Computed values

DFT (r2SCAN) gives an unsupported 1.11-nm-thick nanosheet with (111) faces, made of iridium [Fm3̄m] (5 layers of atoms, upper face decorated with ordered chlorine adatoms (7.8 nm⁻²), J ∥ [101̄], T = 300 K) (remark: not checked against measurements; the adsorbed atoms are so close that they probably repel and overlap) a ballistic conductance per width (Fermi level shifted by -0.2 eV) of 20.9 G₀/nm, a ballistic conductance per width (Fermi level shifted by -0.1 eV) of 20.8 G₀/nm, a ballistic conductance per width (Fermi level shifted by +0.1 eV) of 20.3 G₀/nm and a ballistic conductance per width (Fermi level shifted by +0.2 eV) of 20.6 G₀/nm.

DFT (r2SCAN) gives a free-standing 2.28 nm thick (110) film of Cu [Fm-3m] (18 atomic layers, 300 K, current along [1-10]) (remark: not checked against measurements) a ballistic conductance per width (Fermi level shifted by -0.2 eV) of 33.9 G₀/nm, a ballistic conductance per width (Fermi level shifted by -0.1 eV) of 34.1 G₀/nm, a ballistic conductance per width (Fermi level shifted by +0.1 eV) of 34.0 G₀/nm and a ballistic conductance per width (Fermi level shifted by +0.2 eV) of 34.3 G₀/nm.